First-principles data

TaB(010) deposited on SrTe(100) was studied in r²SCAN+rVV10 (remark: this method failed a lab check: work of separation), where its work per unit area to separate the interface into two free surfaces equals 1.33 J/m². amorphous ZrxSi1−xO2 (x = 0.6) in contact with 4H-SiC was studied in r²SCAN with hybrid band edges (remark: a learned potential made the glass; this method failed a lab check: barrier for electrons), where its conduction-band offset (Zr0.6Si0.4O2 minus 4H-SiC) equals 1.02 eV. ZrN(100) deposited on BaMoO3(100) was studied in r²SCAN+rVV10, where its work per unit area to separate the interface into two free surfaces equals 2.16 J/m², its shortest nearest-neighbour distance across the interface equals 2.14 Å and its contact potential difference Φ(ZrN) − Φ(BaMoO3) equals -1.16 eV. Mo3Ge(110) deposited on Al(110) was studied in r²SCAN+rVV10, where its work per unit area to separate the interface into two free surfaces equals 4.54 J/m², its shortest nearest-neighbour distance across the interface equals 2.55 Å and its contact potential difference Φ(Mo3Ge) − Φ(Al) equals -0.167 eV. Within r²SCAN with HSE06 band edges, Zr5Si3 on In2AsP(001) (remark: this method failed a lab check: a barrier's change between two contacts on one III–V crystal; this method failed a lab check: a barrier's change between two nitrides or other such compounds on Si or Ge) is found to have an n-type SBH of -0.0168 eV and a p-type SBH of 0.768 eV. Within DFT-r2SCAN, HfSi on ZnS(110) is found to have an areal energy density of the interface of -0.292 J/m². Within r²SCAN+rVV10 with HSE06 band edges, a Ti3AlN(100) contact to CuInTe2(001) (remark: this method failed a lab check: a barrier's change between two metals on one substrate) is found to have an n-type SBH of 0.516 eV and a p-type SBH of 0.315 eV. Within r²SCAN+rVV10 with HSE06 band edges, the rhombohedral BaTiO3(11-20)/K3P(10-10) interface is found to have a valence-band offset (BaTiO3 minus K3P) of -3.21 eV and a conduction-band offset (BaTiO3 minus K3P) of -0.419 eV. R-3c Al2O3(01-12) on P63mc AlN(10-10) was studied in r²SCAN+rVV10 with HSE06 band edges, where its valence-band offset (Al2O3 minus AlN) equals -1.45 eV and its conduction-band offset (Al2O3 minus AlN) equals 1.10 eV. Within r²SCAN+rVV10, LiClO2 in bilayer form is found to have an energy per unit area required to separate the layers of 0.286 J/m², an interlayer shear force constant per unit area of 31.4 GPa/nm and a van der Waals gap (nucleus to nucleus) of 1.29 Å. Within r²SCAN+rVV10, Fm-3m PbTe(111) on P63/mmc MoSe2(0001) is found to have a work per unit area to separate the interface into two free surfaces of 0.297 J/m², a shortest nearest-neighbour distance across the interface of 3.30 Å and an interface dipole barrier of -0.427 eV. Within HSE06 + SOC, the ZnO/MgxZn1−xO (x = 0.25) interface, coherently strained to (10−10)-oriented Cd0.0625Zn0.9375O is found to have a conduction-band offset (Mg0.25Zn0.75O minus ZnO) of 0.319 eV, a calculated Eg(ZnO) of 2.44 eV and a calculated Eg(Mg0.25Zn0.75O) of 2.97 eV.